SCAN0 gives magnesium sulphate (F-43m, No. 216) a photon energy at which the absorption coefficient reaches 10 μm⁻¹ of 10.98 eV, a 589 nm reflectivity of 1.999 %, a refractive index at 589 nm of 1.329, an extinction coefficient k at 589 nm of 0.000, a refractive index at 193 nm of 1.383 and an extinction coefficient k at 193 nm of 0.000. In the lab, MgSO4 (orthorhombic) shows a refractive index of 1.56 (at 589 nm, 298 K).
GGA-PBEsol predicts that ordered Sr0.5Ca0.5Mg2Al2N4 (P1, No. 1) has a photon energy at which the absorption coefficient reaches 10 μm⁻¹ of 3.361 eV, a 589 nm reflectivity of 18.64 %, a refractive index at 589 nm of 2.520, an extinction coefficient k at 589 nm of 0.000, a refractive index at 193 nm of 2.094 and an extinction coefficient k at 193 nm of 1.249.
HSE06+D3 gives LaBiO2IBr (Imm2) a photon energy at which the absorption coefficient reaches 10 μm⁻¹ of 4.174 eV, a 589 nm reflectivity of 15.59 %, a refractive index at 589 nm of 2.305, an extinction coefficient k at 589 nm of 0.000, a refractive index at 193 nm of 2.354 and an extinction coefficient k at 193 nm of 1.321.
r²SCAN predicts that CdAl4As2P2S (Pm) has a photon energy at which the absorption coefficient reaches 10 μm⁻¹ of 3.412 eV, a 589 nm reflectivity of 24.95 %, a refractive index at 589 nm of 2.996, an extinction coefficient k at 589 nm of 0.001, a refractive index at 193 nm of 1.689 and an extinction coefficient k at 193 nm of 2.561.
r²SCAN gives ordered FeSi1.5Ge2.5As1.5P2.5 (P1, No. 1) a photon energy at which the absorption coefficient reaches 10 μm⁻¹ of 1.892 eV, a 589 nm reflectivity of 46.79 %, a refractive index at 589 nm of 5.187, an extinction coefficient k at 589 nm of 0.844, a refractive index at 193 nm of 1.499 and an extinction coefficient k at 193 nm of 3.030.
HSE predicts that Cu2ZnSiS2Te2 (Fmm2) has a photon energy at which the absorption coefficient reaches 10 μm⁻¹ of 2.694 eV, a 589 nm reflectivity of 26.46 %, a refractive index at 589 nm of 3.103, an extinction coefficient k at 589 nm of 0.207, a refractive index at 193 nm of 2.355 and an extinction coefficient k at 193 nm of 2.100.
r²SCAN predicts that Cu2SeSiTe2 (Cmc21, No. 36) has a photon energy at which the absorption coefficient reaches 10 μm⁻¹ of 1.162 eV, a 589 nm reflectivity of 36.34 %, a refractive index at 589 nm of 3.595, an extinction coefficient k at 589 nm of 1.214, a refractive index at 193 nm of 2.072 and an extinction coefficient k at 193 nm of 2.073.
HSE predicts that ordered ZrMo0.5W1.5O8 (P1, No. 1) has a photon energy at which the absorption coefficient reaches 10 μm⁻¹ of 4.955 eV, a 589 nm reflectivity of 13.96 %, a refractive index at 589 nm of 2.193, an extinction coefficient k at 589 nm of 0.000, a refractive index at 193 nm of 2.703 and an extinction coefficient k at 193 nm of 1.246.
HSE predicts that Ca4GeSTe4 (I4, No. 79) has a photon energy at which the absorption coefficient reaches 10 μm⁻¹ of 3.171 eV, a 589 nm reflectivity of 23.28 %, a refractive index at 589 nm of 2.865, an extinction coefficient k at 589 nm of 0.000, a refractive index at 193 nm of 1.945 and an extinction coefficient k at 193 nm of 1.962.
TASK predicts that pyrite-type N2Si has a photon energy at which the absorption coefficient reaches 10 μm⁻¹ of 7.412 eV, a 589 nm reflectivity of 13.71 %, a refractive index at 589 nm of 2.176, an extinction coefficient k at 589 nm of 0.000, a refractive index at 193 nm of 2.523 and an extinction coefficient k at 193 nm of 0.000.
r²SCAN gives cadmium pyroniobate (C2/m, No. 12) a photon energy at which the absorption coefficient reaches 10 μm⁻¹ of 4.033 eV, a 589 nm reflectivity of 12.43 %, a refractive index at 589 nm of 2.089, an extinction coefficient k at 589 nm of 0.000, a refractive index at 193 nm of 2.172 and an extinction coefficient k at 193 nm of 0.753.
GGA-PBEsol gives AgCu3Hg2Se4Si2Te4 (C2, No. 5) a photon energy at which the absorption coefficient reaches 10 μm⁻¹ of 1.174 eV, a 589 nm reflectivity of 34.91 %, a refractive index at 589 nm of 3.087, an extinction coefficient k at 589 nm of 1.505, a refractive index at 193 nm of 1.646 and an extinction coefficient k at 193 nm of 2.123.
SCAN0 gives Ba2RaAl3Si3H3 (R3) a photon energy at which the absorption coefficient reaches 10 μm⁻¹ of 2.479 eV, a 589 nm reflectivity of 32.53 %, a refractive index at 589 nm of 3.655, an extinction coefficient k at 589 nm of 0.000, a refractive index at 193 nm of 1.310 and an extinction coefficient k at 193 nm of 2.177.
r²SCAN predicts that SrSnF6 (R-3m) has a photon energy at which the absorption coefficient reaches 10 μm⁻¹ of 6.944 eV, a 589 nm reflectivity of 3.976 %, a refractive index at 589 nm of 1.498, an extinction coefficient k at 589 nm of 0.000, a refractive index at 193 nm of 1.733 and an extinction coefficient k at 193 nm of 0.051.
r²SCAN gives Al6N5P (R3) a photon energy at which the absorption coefficient reaches 10 μm⁻¹ of 4.560 eV, a 589 nm reflectivity of 16.16 %, a refractive index at 589 nm of 2.345, an extinction coefficient k at 589 nm of 0.000, a refractive index at 193 nm of 2.900 and an extinction coefficient k at 193 nm of 1.033.
BEEF-vdW gives AlGaGe2S6 (P312) a photon energy at which the absorption coefficient reaches 10 μm⁻¹ of 2.276 eV, a 589 nm reflectivity of 30.58 %, a refractive index at 589 nm of 3.471, an extinction coefficient k at 589 nm of 0.097, a refractive index at 193 nm of 2.432 and an extinction coefficient k at 193 nm of 1.920.
GW (G₀W₀@r2SCAN) gives tellurium dioxide (Pmc21, No. 26) a photon energy at which the absorption coefficient reaches 10 μm⁻¹ of 5.016 eV, a 589 nm reflectivity of 13.44 %, a refractive index at 589 nm of 2.157, an extinction coefficient k at 589 nm of 0.000, a refractive index at 193 nm of 2.646 and an extinction coefficient k at 193 nm of 1.350. Measurements on TeO2 (phase not stated) find a refractive index of 2.26 (single crystal, at 630 nm, anomalous Bragg diffraction geometry).
N12 gives CaFeO5Ta (C2/c, No. 15) a photon energy at which the absorption coefficient reaches 10 μm⁻¹ of 2.285 eV, a 589 nm reflectivity of 22.45 %, a refractive index at 589 nm of 2.763, an extinction coefficient k at 589 nm of 0.304, a refractive index at 193 nm of 1.548 and an extinction coefficient k at 193 nm of 1.196.
rev-vdW-DF2 gives I4PSb3Zn4 (Cm, No. 8) a photon energy at which the absorption coefficient reaches 10 μm⁻¹ of 1.911 eV, a 589 nm reflectivity of 32.01 %, a refractive index at 589 nm of 3.454, an extinction coefficient k at 589 nm of 0.695, a refractive index at 193 nm of 1.433 and an extinction coefficient k at 193 nm of 1.492.
evGW@r2SCAN predicts that O4SeTe (Pmc21, No. 26) has a photon energy at which the absorption coefficient reaches 10 μm⁻¹ of 5.981 eV, a 589 nm reflectivity of 11.46 %, a refractive index at 589 nm of 2.023, an extinction coefficient k at 589 nm of 0.000, a refractive index at 193 nm of 3.085 and an extinction coefficient k at 193 nm of 0.787.
HSE06+D3 gives ordered LaBiO2I0.5Br1.5 (I4mm, No. 107) a photon energy at which the absorption coefficient reaches 10 μm⁻¹ of 4.638 eV, a 589 nm reflectivity of 14.76 %, a refractive index at 589 nm of 2.248, an extinction coefficient k at 589 nm of 0.000, a refractive index at 193 nm of 2.620 and an extinction coefficient k at 193 nm of 1.480.
SCAN+rVV10 gives As4Mg (P21/c, No. 14) a photon energy at which the absorption coefficient reaches 10 μm⁻¹ of 1.833 eV, a 589 nm reflectivity of 39.19 %, a refractive index at 589 nm of 4.196, an extinction coefficient k at 589 nm of 0.776, a refractive index at 193 nm of 1.488 and an extinction coefficient k at 193 nm of 2.513.
HSE predicts that Ca4GeS5 (I4, No. 79) has a photon energy at which the absorption coefficient reaches 10 μm⁻¹ of 3.362 eV, a 589 nm reflectivity of 17.99 %, a refractive index at 589 nm of 2.473, an extinction coefficient k at 589 nm of 0.000, a refractive index at 193 nm of 1.848 and an extinction coefficient k at 193 nm of 1.589.
rMGGAC gives B2CSe (I-42d, No. 122) a photon energy at which the absorption coefficient reaches 10 μm⁻¹ of 4.561 eV, a 589 nm reflectivity of 23.11 %, a refractive index at 589 nm of 2.852, an extinction coefficient k at 589 nm of 0.002, a refractive index at 193 nm of 4.118 and an extinction coefficient k at 193 nm of 2.196.